Computed values

Q: What does rev-vdW-DF2//r²SCAN+rVV10 give for the reaction Ru(EtCp)2 → C14H17Ru* + H* (by C-H scission, on the surface's metal atoms; Ru(EtCp)2 = bis(ethylcyclopentadienyl)ruthenium) at a full inhibitor layer of hexamethyldisilazane (bound by SiMe3(NHSiMe3) → Si2C6H18N* + ½ H2; 1.7 per nm²) on clean TiN(100) (lateral cell area: 1.78 nm²) (remark: not checked against measurements; its electronic state is in doubt)?
A: The saddle-point energy relative to the isolated reactants is 1.63 eV, the activation energy from the adsorbed state is 2.52 eV, the increase in TS energy caused by the inhibitor, relative to the uninhibited surface, each at its best site is 1.14 eV and the adsorbed-product state energy with respect to the isolated reactants is 1.04 eV.

Task: estimate the PBE0-D3(BJ) on r²SCAN+rVV10 geometries result for the reaction Si-N + H2O → Si-OH + H-N of one molecule with one Si-N bond in a-SiOCN (11 at.% H, Si40O40N18C10H14 supercell) (attack at Si bearing 2 O and 2 N, one 1.76 Å bond chosen as representative, leaving N attached to 3 Si with its other bonds 119° and 124° from it) (remark: barely checked against measurements; the glass is a bond-switching model; probably about 0.2 eV too low, to judge by coupled cluster on molecules; includes a lasting rearrangement of the glass).
Answer: relative TS energy ΔE_TS (w.r.t. the gas-phase reactant and guest-free glass) 1.48 eV

Task: estimate the PBE0-D3(BJ) on r²SCAN+rVV10 geometries result for the reaction Si-Si + H2O → Si-OH + H-Si of one molecule with one Si-Si bond in Si-rich hydrogenated amorphous silicon nitride (a-SiN:H, 13 at.% H, Si52N56H16 supercell) (scission of a representative 2.34 Å Si–Si bond, attacked end attached to 3 N and 1 Si, leaving end to 2 N and 2 Si at 98°, 118° and 121° relative to the scissile bond) (remark: barely checked against measurements; the glass is a bond-switching model; probably about 0.2 eV too low, to judge by coupled cluster on molecules; leaves out any barrier to the bond's final parting).
Answer: relative TS energy ΔE_TS (w.r.t. the gas-phase reactant and guest-free glass) 1.70 eV and activation energy E_a from the lowest-energy pre-reaction state at the bond 1.08 eV

Q: What does HSE06-D3(BJ)//r²SCAN+rVV10 give for the reaction MoO2Cl2 → MoOCl2* + O* on Si(100)-(2×1) with two H per dimer, one on each dimer atom (lateral cell area: 1.18 nm²) (remark: r2SCAN+rVV10 missed its lab check on barriers; a spin crossing wasn't calculated; a structure isn't fully relaxed; the path was followed in a higher electronic state)?
A: The saddle-point energy relative to the isolated reactants is 0.54 eV.

Q: What does HSE06-D3(BJ)//r²SCAN+rVV10 give for the reaction [C2H3O2]* + HfCp(OMe)3 → OMe* + [C2H3O2]Hf(C5H5)(OMe)2 (HfCp(OMe)3 = (cyclopentadienyl)trimethoxohafnium) at a full inhibitor layer of acetic acid (bound by AcOH + OH* → C2H3O2* + H2O; 3.4 per nm²) on amorphous SiO2 with 4.1 OH per nm² (1.45 nm² cell) (remark: not checked against measurements; one patch of a glass that a learned potential made; the slab has a lower form)?
A: The saddle-point energy relative to the isolated reactants is 0.05 eV, the activation energy from the adsorbed state is 0.80 eV, the adsorbed-product state energy with respect to the isolated reactants is -1.27 eV and the ΔE_rxn (separated reactants → separated products) is -0.34 eV.

Task: estimate the optB88-vdW//r²SCAN+rVV10 result for the reaction N-H* + Mo(C6H6)2 → N-Mo(C6H6)(C6H6·H)* on β-Si3N4(0001) with 6.0 × 10¹⁴ cm⁻² OH and 6.0 × 10¹⁴ cm⁻² NH (lateral cell area: 1.50 nm²) (remark: r2SCAN+rVV10 missed its lab check on barriers; a higher saddle may lie on the way; a lower path may exist; a structure isn't fully relaxed; from a constrained structure, not a true saddle; its electronic state is in doubt; the path was followed in a higher electronic state; the saddle may be that of another motion; the slab has a lower form).
Answer: saddle-point energy relative to the isolated reactants 1.96 eV

Task: estimate the r²SCAN+rVV10 result for the reaction RuCp2 → C10H9Ru* + H* (by C-H scission; RuCp2 = bis(cyclopentadienyl)ruthenium) at a full inhibitor layer of acetylacetone (enol) (bound by Hacac → C5H7O2* + ½ H2; 2.7 per nm²) on clean Cu(111) surface (lateral cell area: 1.48 nm²) (remark: not checked against measurements; the inhibitors move aside, over an unknown barrier).
Answer: saddle-point energy relative to the isolated reactants 0.89 eV, activation energy from the adsorbed state 1.48 eV, increase in TS energy caused by the inhibitor, relative to the uninhibited surface, each at its best site 0.67 eV and adsorbed-product state energy with respect to the isolated reactants 0.06 eV

Task: estimate the rev-vdW-DF2//r²SCAN+rVV10 result for the reaction O-H* + HfCp2Me2 → O-Hf(C5H5)2Me* + CH4 (HfCp2Me2 = bis(cyclopentadienyl)dimethylhafnium) on amorphous Al2O3 surface bearing 7.2 OH groups per nm² (lateral cell area: 1.11 nm²) (remark: r2SCAN+rVV10 missed its lab check on barriers; one patch of a glass that a learned potential made; the slab has a lower form).
Answer: saddle-point energy relative to the isolated reactants -0.60 eV

Task: estimate the PBE0-D3(BJ) on r²SCAN+rVV10 geometries result for the reaction Si-O + HF → Si-F + H-O of one molecule with one Si-O bond in Si2N2O glass (attack on Si bonded to 3 O and 1 N, cleaving one typical 1.61 Å bond to O that bridges 2 Si at 122°) (remark: barely checked against measurements; a learned potential made the glass; other bonds change too; probably about 0.2 eV too low, to judge by coupled cluster on molecules; the highest of 2 saddles; the attacked bond doesn't fully break).
Answer: relative TS energy ΔE_TS (w.r.t. the gas-phase reactant and guest-free glass) 1.45 eV and activation energy E_a from the lowest-energy pre-reaction state at the bond 1.69 eV

Task: estimate the rev-vdW-DF2//r²SCAN+rVV10 result for the reaction MoO2Cl2 → MoOCl2* + O* at a full inhibitor layer of hexafluoroacetylacetone (enol) (bound by Hhfac → C5HO2F6* + ½ H2; 2.6 per nm²) on bare Mo(110) (1.54 nm² cell) (remark: not checked against measurements; other bonds change too; the inhibitors move aside, over an unknown barrier; the top may be a constrained point on the way into the layer).
Answer: saddle-point energy relative to the isolated reactants 0.92 eV and increase in TS energy caused by the inhibitor, relative to the uninhibited surface, each at its best site 5.57 eV

Task: estimate the PBE0-D3(BJ) on r²SCAN+rVV10 geometries result for the reaction Si-C + NH3 → Si-NH2 + H-C of one molecule with one Si-C bond in amorphous SiOC (9 at.% C, no H, modeled as Si42C10O64) (at one 2.05 Å Si–C bond selected for a low transition-state energy, attacked Si coordinated by 2 O and 2 C, leaving C by 4 Si at 100°, 101° and 113° to that bond) (remark: barely checked against measurements; the glass is a bond-switching model; probably about 0.2 eV too low, to judge by coupled cluster on molecules).
Answer: relative TS energy ΔE_TS (w.r.t. the gas-phase reactant and guest-free glass) 0.27 eV and activation energy E_a from the lowest-energy pre-reaction state at the bond 0.96 eV

Task: estimate the r²SCAN+rVV10 result for the reaction Hf(NMe2)4 → C8H23HfN4* + H* (by C-H scission; Hf(NMe2)4 = tetrakis(dimethylamido)hafnium) at a full inhibitor layer of N,N-dimethylaniline (bound by PhNMe2 → C8H10N* + ½ H2; 2.0 per nm²), less one molecule per cell, on clean W(110) surface (lateral cell area: 1.48 nm²) (remark: not checked against measurements).
Answer: saddle-point energy relative to the isolated reactants -0.85 eV, activation energy from the adsorbed state 0.42 eV, increase in TS energy caused by the inhibitor, relative to the uninhibited surface, each at its best site 2.77 eV and adsorbed-product state energy with respect to the isolated reactants -2.02 eV

Task: estimate the optB88-vdW//r²SCAN+rVV10 result for the reaction HfCl4 → HfCl3* + Cl* at a full inhibitor layer of hexafluoroacetylacetone (enol) (bound by Hhfac → C5HO2F6* + ½ H2; 2.5 per nm²) on clean Ru(0001) surface (lateral cell area: 1.57 nm²) (remark: not checked against measurements; the inhibitors move aside, over an unknown barrier; the top may be a constrained point on the way into the layer).
Answer: saddle-point energy relative to the isolated reactants 0.14 eV and increase in TS energy caused by the inhibitor, relative to the uninhibited surface, each at its best site 2.39 eV

Q: What does rev-vdW-DF2 on r²SCAN+rVV10 geometries give for the reaction Si-CH3 + H2 → Si-H + CH4 of one molecule with one Si-CH3 bond in organosilica glass (SiCOH) with Si:CH3 = 3:2 (model composition Si27C18O45H54) (single typical site: bond length 1.83 Å, Si under attack with 3 O and 1 C neighbors, departing C with 3 H and 1 Si neighbors and angles to the bond of 109°, 110° and 113°) (remark: barely checked against measurements; the glass is a bond-switching model; other bonds change too; probably about 0.2 eV too low, to judge by coupled cluster on molecules)?
A: The relative TS energy ΔE_TS (w.r.t. the gas-phase reactant and guest-free glass) is 2.98 eV and the activation energy E_a from the lowest-energy pre-reaction state at the bond is 3.10 eV.

Q: What does r²SCAN+rVV10 give for the reaction O-[C3H9Si]* + MoCl5 → O-MoCl4* + [C3H9Si]Cl at a full inhibitor layer of (dimethylamino)trimethylsilane (bound by SiMe3(NMe2) + H* → SiC3H9* + C2H7N; 2.5 per nm²) on amorphous HfO2 surface bearing 6.7 OH groups per nm² (lateral cell area: 1.19 nm²) (remark: not checked against measurements; an unconfirmed saddle; one patch of a glass that a learned potential made; other bonds change too)?
A: The saddle-point energy relative to the isolated reactants is 0.71 eV and the activation energy from the adsorbed state is 1.45 eV.

Q: What does rev-vdW-DF2 on r²SCAN+rVV10 geometries give for the reaction Si-O + HF → Si-F + H-O of one molecule with one Si-O bond in Si44O66 model of amorphous SiOₓ with x = 1.5 (at one 1.65 Å bond picked for a low product, with the attacked Si bonded to 2 O and 2 Si, and the leaving O to 2 Si at an angle of 153° to the bond) (remark: barely checked against measurements; the glass is a bond-switching model; probably about 0.2 eV too low, to judge by coupled cluster on molecules)?
A: The relative TS energy ΔE_TS (w.r.t. the gas-phase reactant and guest-free glass) is 0.50 eV and the activation energy E_a from the lowest-energy pre-reaction state at the bond is 0.84 eV.

Task: estimate the rev-vdW-DF2//r²SCAN+rVV10 result for the reaction O-H* + HfCl4 → O-HfCl3* + HCl at a full inhibitor layer of (dimethylamino)trimethylsilane (bound by SiMe3(NMe2) + H* → SiC3H9* + C2H7N; 2.7 per nm²), less one molecule per cell, on a-MoO3 surface (4.1 OH nm⁻²) representing the native oxide of molybdenum (lateral cell area: 1.46 nm²) (remark: not checked against measurements; a surface atom is drawn up, over an unknown barrier; an unconfirmed saddle; one patch of a glass that a learned potential made).
Answer: saddle-point energy relative to the isolated reactants -0.38 eV, activation energy from the adsorbed state 0.59 eV and increase in TS energy caused by the inhibitor, relative to the uninhibited surface, each at its best site 0.11 eV

Task: estimate the r²SCAN+rVV10 result for the reaction Si-N + H2O → Si-OH + H-N of one molecule with one Si-N bond in hydrogenated amorphous silicon carbonitride (a-SiCN:H, 39 at.% H, Si36N22C28H54 cell) (one typical site, r(Si–N) = 1.77 Å, CN of attacked Si = 1 N + 3 C, CN of leaving N = 3 Si, θ(Si–N–Si) = 113°, 119° from the reacting bond) (remark: barely checked against measurements; the glass is a bond-switching model; probably about 0.2 eV too low, to judge by coupled cluster on molecules).
Answer: relative TS energy ΔE_TS (w.r.t. the gas-phase reactant and guest-free glass) 1.65 eV and activation energy E_a from the lowest-energy pre-reaction state at the bond 2.11 eV

Task: estimate the HSE06-D3(BJ)//r²SCAN+rVV10 result for the reaction SiH2(g) + Cl* → SiH2Cl* (insertion in a surface bond) at a surface Ge atom next to Ge on chlorine-terminated Si(001)-2×1 surface (2.36 nm² slab cell) (remark: not checked against measurements; a lower path may exist; a structure isn't fully relaxed).
Answer: energy of the transition state above the separated reactants -1.87 eV

Q: What does rev-vdW-DF2//r²SCAN+rVV10 give for the reaction O-H* + HfCl4 → O-HfCl3* + HCl at a full inhibitor layer of bis(dimethylamino)dimethylsilane (bound by SiMe2(NMe2)2 + H* → SiC4H12N* + C2H7N; 2.3 per nm²), less one molecule per cell, on hydroxylated monoclinic ZrO2 (-111) surface with a bridging OH density of 4.5 nm⁻² (lateral cell area: 1.33 nm²) (remark: not checked against measurements)?
A: The saddle-point energy relative to the isolated reactants is -1.74 eV, the activation energy from the adsorbed state is 1.01 eV, the increase in TS energy caused by the inhibitor, relative to the uninhibited surface, each at its best site is 0.22 eV, the adsorbed-product state energy with respect to the isolated reactants is -2.16 eV and the ΔE_rxn (separated reactants → separated products) is -1.83 eV.

Q: What does rev-vdW-DF2//r²SCAN+rVV10 give for the reaction MoCl5 → MoCl4* + Cl* at a full inhibitor layer of butanal (bound by butanal → C4H7O* + H*; 3.8 per nm²), less one molecule per cell, on bare C54-TiSi2(001) slab (lateral cell area: 1.57 nm²) (remark: not checked against measurements; an unconfirmed saddle; other bonds change too; the inhibitors move aside, over an unknown barrier; the slab has a lower form)?
A: The saddle-point energy relative to the isolated reactants is -3.16 eV and the increase in TS energy caused by the inhibitor, relative to the uninhibited surface, each at its best site is 3.64 eV.

Task: estimate the HSE06-D3(BJ)//r²SCAN+rVV10 result for the reaction [C2H3O2]* + Ru(EtCp)2 → EtCp* + [C2H3O2]Ru(EtCp) (Ru(EtCp)2 = bis(ethylcyclopentadienyl)ruthenium) at a full inhibitor layer of acetic acid (bound by AcOH + OH* → C2H3O2* + H2O; 3.4 per nm²), less one molecule per cell, on amorphous WO3 with an OH density of 4.1 nm⁻², as a model of native W oxide (lateral cell area: 1.46 nm²) (remark: not checked against measurements; a higher saddle may lie on the way; an inhibitor lifts off the surface, over an unknown barrier; from a constrained structure, not a true saddle; its electronic state is in doubt; may be too low, as electrons probably enter the slab's coarsely sampled conduction band; one patch of a glass that a learned potential made).
Answer: saddle-point energy relative to the isolated reactants 1.70 eV and activation energy from the adsorbed state 2.79 eV

Q: What does HSE06-D3(BJ)//r²SCAN+rVV10 give for the reaction N-H* + MoOCl4 → N-MoCl4(OH)* on AlN(0001) with 0.75 ML NH2 + 0.25 ML NH3 on the surface Al atoms (lateral cell area: 1.00 nm²) (remark: r2SCAN+rVV10 missed its lab check on barriers; other bonds change too; the polar slab has an unscreened field)?
A: The saddle-point energy relative to the isolated reactants is 0.07 eV.